Calculated properties

Task: estimate the r2SCAN+rVV10 result for acetylacetone (enol) adsorbed on amorphous SiO2 with 4.1 Si-CH3 per nm² (molecular adsorption, coverage 0.69 nm⁻²) (remark: one small patch, and a learned potential made the glass; at best metastable, as a reacted form is lower in r2SCAN+rVV10).
Answer: smallest interatomic distance between non-bonded adsorbate O and surface Si atoms 3.13 angstrom and largest change in O–H bond distance upon adsorption -0.021 angstrom